Calculated properties

Q: What does r2SCAN+rVV10//rev-vdW-DF2 give for the reaction MoO2Br2* + H* → MoO2Br* + HBr* on Mo(111) (remark: this method puts whole depositions too far uphill)?
A: The ΔE of reaction with adsorbates at infinite separation is 2.12 eV.

Task: estimate the RPBE//rev-vdW-DF2 result for the reaction CHCHO* → CHCO* + H* on Rh(211) (remark: not checked against measurements).
Answer: ΔE of reaction with adsorbates at infinite separation -0.29 eV

Task: estimate the rev-vdW-DF2 result for the bond scission of adsorbed CH3CHC(O)CHC that gives CH3CC(O)CHC* and H* on ruthenium (0001) (remark: not checked against measurements).
Answer: ΔE of reaction with adsorbates at infinite separation 0.20 eV

Task: estimate the rev-vdW-DF2 result for CH2CHCH(CH2)O* + O* -> CH2CH(O)CHCH* + OH* on Ir (111) (remark: not checked against measurements).
Answer: ΔE of reaction with adsorbates at infinite separation 0.34 eV

Q: What does RPBE//rev-vdW-DF2 give for the reaction Ti(CH3)I3* + H* → TiI3* + CH4* on Al-terminated γ-TiAl(110) (remark: this method puts whole depositions too far uphill)?
A: The ΔE of reaction with adsorbates at infinite separation is -0.38 eV.

Task: estimate the HSE06-D3(BJ)//r2SCAN+rVV10 with a ωB97M-V cluster correction result for the etch step (*O)SiF3 + HF(g) + NH3(g) → *OH + NH3(g) + SiF4(g) (HF breaking the last Si-O back bond, with NH3 as the proton's relay; once the site has reacted with 1 HF) on amorphous SiO2 with 4.1 F per nm² (at the Si that starts bonded to F at 1.56, F at 1.57, F at 1.57 and O at 1.61 Å, whose 1.61 Å bond breaks, 1.45 nm² cell) (remark: not checked against measurements; one patch of a glass that a learned potential made; one site of one small amorphous model; the surface is metastable, as it has a lower form).
Answer: ΔE (separated reactants → separated products) -0.20 eV, ΔE (separated reactants → adsorbed products) -1.23 eV and ΔE_des for removal of both gas-phase products 1.03 eV

Q: What does optB88-vdW//rev-vdW-DF2 give for the reaction cyclo[C(CH2CH3)(SiCl2)CHCHCHCH]* → (EtCp)* + SiCl2* on Si-terminated CoSi2(111) (remark: not checked against measurements)?
A: The ΔE of reaction with adsorbates at infinite separation is -0.26 eV.

Q: What does RPBE//rev-vdW-DF2 give for breakdown of Al(CH3)Cl already adsorbed on tungsten (110) into AlCl* and CH3* (remark: this method puts whole depositions too far uphill; a bond is so stretched that an adsorbate may be little more than its pieces)?
A: The ΔE of reaction with adsorbates at infinite separation is -0.31 eV.

Q: What does rev-vdW-DF2//r2SCAN+rVV10 give for the reaction BH3(g) → BH2* + H* (dissociative adsorption) at two neighbouring rebonded atoms at a step's foot (bare Si and bare Si) on otherwise H-covered Si(001)-(2×1) with SB steps (rebonded) (in-plane supercell area 4.73 nm²) (remark: not checked against measurements)?
A: The ΔE_rxn from the separated reactants to the product is -2.42 eV.

Q: What does rev-vdW-DF2//r2SCAN+rVV10 give for the reaction [C4H9S]* + HfCl4 → Cl* + [C4H9S]HfCl3 at a full inhibitor layer of butanethiol (bound by BuSH + OH* → C4H9S* + H2O; 3.3 per nm²) on amorphous HfO2 with 6.7×10¹⁴ OH/cm² (in-plane cell area 1.19 nm²) (remark: not checked against measurements; one patch of a glass that a learned potential made)?
A: The ΔE_rxn (separated reactants → separated products) is 0.32 eV.

Q: What does r2SCAN+rVV10//rev-vdW-DF2 give for the elementary step HCO* + * → CH* + O* on NbSi2(10-12) with Si termination (remark: not checked against measurements; the surface itself rearranges)?
A: The ΔE of reaction with adsorbates at infinite separation is -1.97 eV.